Simulation summary

## amorphous gallium-zinc oxide (1:1 Ga:Zn), Ga atom (bonded to 4 O; 3.31 Å from the defect) at interstitial H (charge -1; as H on metal; nearest metals Zn at 1.7 Å, Zn at 1.7 Å, Zn at 2.8 Å, Zn at 3.1 Å and Ga at 3.2 Å)
DFT-r2SCAN results
remark: not checked against measurements; a learned potential made the glass; usually not the lowest form at this charge; without the cell's charged background, about 0.2 eV higher per unit of positive charge; with the core hole its sign may differ
initial-state Ga 1s binding-energy shift (relative to its element's mean in the defect-free film): -0.50 eV
initial-state Ga 1s binding-energy shift (relative to the same atom without the defect): -0.21 eV

## amorphous Ga2O3 (a-Ga2O3), Ga atom (bonded to 5 O; 2.70 Å from the defect) at interstitial H (charge -1; as a hydroxyl; nearest metals Ga at 2.4 Å, Ga at 2.5 Å, Ga at 2.7 Å, Ga at 2.9 Å and Ga at 3.2 Å)
DFT-r2SCAN results
remark: not checked against measurements; a learned potential made the glass; metals trap two of the electrons; includes a lasting rearrangement of the glass; without the cell's charged background, about 0.2 eV higher per unit of positive charge; with the core hole its sign may differ
initial-state Ga 1s binding-energy shift (relative to its element's mean in the defect-free film): 0.13 eV
initial-state Ga 1s binding-energy shift (relative to the same atom without the defect): -0.30 eV